Calculations on C on N's site in amorphous Si2N2O (mean over sites) with r²SCAN (remark: the same calculation in HSE06 failed its lab check in oxides; a learned potential made the glass) yield a (2+/+) CTL above the VBM of -0.80 eV, a (+/0) CTL above the VBM of -0.02 eV and an acceptor ionization energy (0/−) of 1.55 eV.